{"formula": "CaCoNi₂Ga₄ intermetallic", "sg": "#166", "case": "-0.75% biaxial strain in the (10-10) plane", "xc": "DFT (PBEsol)", "mean atomic volume [Å3/atom]": 15.2}
{"formula": "TlCaSbBr6", "sg": "P312", "xc": "HSE06 hybrid DFT", "theoretical Eg [eV]": 3.39}
{"formula": "Na2LiAsSe4", "sg": "I-4", "xc": "HSE06 hybrid DFT", "mean atomic volume [Å3/atom]": 25.9}
{"formula": "Al4BN4As", "sg": "R3m", "case": "at 1 GPa", "xc": "DFT (PBEsol)", "density of electronic states g(E) within roughly 0.2 eV on either side of the Fermi level [states/eV per atom]": 0.073}